clinopyroxene MgGeO3 (space group C2/c), +2.4% uniaxial strain along [001]
functional: PET-MAD-S 1.6 (machine-learned potential)
strain energy per atom: 4.199 meV/atom
σ$_{uniaxial}$ (tensile > 0): 5.198 GPa

BiSb$_{3}$Se$_{2}$Te$_{4}$ (space group Cm), +2.25% uniaxial deformation along [010], cell otherwise fixed
functional: rev-vdW-DF2
strain energy per atom: 3.692 meV/atom
σ$_{uniaxial}$ (tensile > 0): 1.572 GPa

Y$_{2}$ScNbO$_{7}$ (space group Cm), -2.4% isotropic strain within the (010) plane
functional: GGA-PBE
strain energy per atom: 9.713 meV/atom
average in-plane stress (σ$_{xx}$ + σ$_{yy}$)/2 (tensile > 0): -3.926 GPa

SiGe (space group R$\bar{3}$m), ε_[11$\bar{2}$0] = +2%, uniaxial
functional: GGA-PBEsol
strain energy per atom: 3.663 meV/atom
σ$_{uniaxial}$ (tensile > 0): 2.706 GPa

Sn2GeSiO8 (space group I-4), +1.6% biaxial strain in the (110) plane
functional: GGA-PBEsol
strain energy per atom: 3.389 meV/atom
average in-plane stress (σ$_{xx}$ + σ$_{yy}$)/2 (tensile > 0): 3.460 GPa

Nb$_{2}$C (space group P$\bar{3}$m1), +0.5% isotropic strain within the (0001) plane
functional: MACE-MPA-0 (machine-learned potential)
strain energy per atom: 0.944 meV/atom
average in-plane stress (σ$_{xx}$ + σ$_{yy}$)/2 (tensile > 0): 2.143 GPa

In$_{3}$GaN$_{4}$ (space group P$\bar{4}$3m), -0.75% isotropic strain within the (001) plane
functional: GGA-PBEsol
strain energy per atom: 0.840 meV/atom
average in-plane stress (σ$_{xx}$ + σ$_{yy}$)/2 (tensile > 0): -1.190 GPa

In5GaN6 (space group P3m1), -3% uniaxial strain along [11-20]
functional: GFN1-xTB (tight binding)
strain energy per atom: 4.117 meV/atom
σ$_{uniaxial}$ (tensile > 0): -2.633 GPa

CSi7 (space group Pm), -1.5% uniaxial strain along [100]
functional: Tersoff (force field)
strain energy per atom: 2.509 meV/atom
σ$_{uniaxial}$ (tensile > 0): -3.163 GPa

AgBiV$_{4}$O$_{12}$ (space group P$\bar{1}$), ε_[010] = +3%, uniaxial
functional: GGA-PBE
strain energy per atom: 4.767 meV/atom
σ$_{uniaxial}$ (tensile > 0): 3.356 GPa

HgZnS$_{2}$ (space group R3m), -0.8% isotropic strain within the (11$\bar{2}$0) plane
functional: GGA-PBEsol
strain energy per atom: 0.980 meV/atom
average in-plane stress (σ$_{xx}$ + σ$_{yy}$)/2 (tensile > 0): -0.869 GPa

ScInN$_{2}$ (space group R$\bar{3}$m), +2.4% isotropic strain within the (0001) plane
functional: WC
strain energy per atom: 17.75 meV/atom
average in-plane stress (σ$_{xx}$ + σ$_{yy}$)/2 (tensile > 0): 9.480 GPa

wurtzite GaN (space group P63mc), +3% biaxial strain in the (0001) plane
functional: Stillinger-Weber (force field)
strain energy per atom: 25.65 meV/atom
average in-plane stress (σ$_{xx}$ + σ$_{yy}$)/2 (tensile > 0): 11.58 GPa

SnSi$_{5}$Ge$_{6}$ (space group Cm), ε_[100] = +1.2%, uniaxial
functional: GFN1-xTB (tight binding)
strain energy per atom: 1.171 meV/atom
σ$_{uniaxial}$ (tensile > 0): 1.297 GPa

TiVC2 (space group R-3m), +2% biaxial strain in the (11-20) plane
functional: PET-OMAD-S (machine-learned potential)
strain energy per atom: 11.36 meV/atom
average in-plane stress (σ$_{xx}$ + σ$_{yy}$)/2 (tensile > 0): 9.720 GPa

AgCuAl$_{6}$ (space group P4/mmm), -0.8% isotropic strain within the (001) plane
functional: EAM (force field)
strain energy per atom: 0.794 meV/atom
average in-plane stress (σ$_{xx}$ + σ$_{yy}$)/2 (tensile > 0): -0.985 GPa

PtPdNi$_{2}$Ge$_{4}$ (space group Pm), -3.6% uniaxial deformation along [010], cell otherwise fixed
functional: GGA-PBEsol
remark: doubtful
strain energy per atom: 12.81 meV/atom

SnSiGe2 (space group P3m1), +0.8% biaxial strain in the (0001) plane
functional: DFT-LDA
strain energy per atom: 1.446 meV/atom
average in-plane stress (σ$_{xx}$ + σ$_{yy}$)/2 (tensile > 0): 1.179 GPa

HfTiO$_{4}$ (space group P2$_{1}$2$_{1}$2), strained +4.5% in shear between [100] and [010]
functional: GGA-PBEsol
strain energy per atom: 8.035 meV/atom
shear stress σ$_{s}$: 5.134 GPa

MgCdGa$_{4}$O$_{8}$ (space group F$\bar{4}$3m), -2% isotropic strain within the (001) plane
functional: GGA-PBE
strain energy per atom: 5.006 meV/atom
average in-plane stress (σ$_{xx}$ + σ$_{yy}$)/2 (tensile > 0): -3.452 GPa

SnGe (space group P3m1), +1.2% biaxial strain in the (0001) plane
functional: GFN1-xTB (tight binding)
strain energy per atom: 2.472 meV/atom
average in-plane stress (σ$_{xx}$ + σ$_{yy}$)/2 (tensile > 0): 1.013 GPa

SnGe$_{2}$SiO$_{8}$ (space group P2/m), (001) plane strained biaxially by +1%, remaining dimensions unchanged
functional: GGA-PBEsol
strain energy per atom: 2.876 meV/atom
average in-plane stress (σ$_{xx}$ + σ$_{yy}$)/2 (tensile > 0): 5.253 GPa

alpha-LiAlO2 (space group R-3m), +2% biaxial strain in the (0001) plane, other dimensions held
functional: PBE+D3(BJ)
strain energy per atom: 9.590 meV/atom
average in-plane stress (σ$_{xx}$ + σ$_{yy}$)/2 (tensile > 0): 9.258 GPa

Ga$_{5}$AlAs$_{6}$ (space group Cm), ε_[001] = -0.8%, uniaxial
functional: GFN1-xTB (tight binding)
strain energy per atom: 0.322 meV/atom
σ$_{uniaxial}$ (tensile > 0): -0.580 GPa

Fe$_{2}$CoPd (space group Pmmm), -1% isotropic strain within the (010) plane
functional: MACE-MPA-0 (machine-learned potential)
strain energy per atom: 0.999 meV/atom
average in-plane stress (σ$_{xx}$ + σ$_{yy}$)/2 (tensile > 0): -1.196 GPa

Co$_{3}$Ni$_{3}$Cu$_{2}$ (space group Pmm2), (100) plane strained biaxially by +2%, remaining dimensions unchanged
functional: GGA-PBEsol
remark: doubtful
strain energy per atom: 12.26 meV/atom

Ta3NbCo8 (space group R3m), +3% biaxial strain in the (0001) plane
functional: PET-OMat-S (machine-learned potential)
strain energy per atom: 27.81 meV/atom
average in-plane stress (σ$_{xx}$ + σ$_{yy}$)/2 (tensile > 0): 11.25 GPa

Hf4SnGeSi2O16 (space group P-4m2), +0.75% biaxial strain in the (001) plane
functional: GGA-PBE
strain energy per atom: 1.210 meV/atom
average in-plane stress (σ$_{xx}$ + σ$_{yy}$)/2 (tensile > 0): 2.455 GPa

Ga2AlAs3 (space group Imm2), +1% uniaxial strain along [010]
functional: PET-OMAD-S (machine-learned potential)
strain energy per atom: 0.650 meV/atom
σ$_{uniaxial}$ (tensile > 0): 0.931 GPa

GeBi$_{2}$Te$_{4}$ (space group R3m), -1.5% isotropic strain within the (0001) plane
functional: r2SCAN+rVV10
strain energy per atom: 3.429 meV/atom
average in-plane stress (σ$_{xx}$ + σ$_{yy}$)/2 (tensile > 0): -1.137 GPa

zinc-blende CdTe (space group F-43m), +1.2% uniaxial strain along [111]
functional: PET-OMAD-S (machine-learned potential)
strain energy per atom: 0.757 meV/atom
σ$_{uniaxial}$ (tensile > 0): 0.604 GPa

TlBiS$_{2}$ (space group R$\bar{3}$m), ε_[11$\bar{2}$0] = -3.6%, uniaxial
functional: r²SCAN
strain energy per atom: 6.802 meV/atom
σ$_{uniaxial}$ (tensile > 0): -2.203 GPa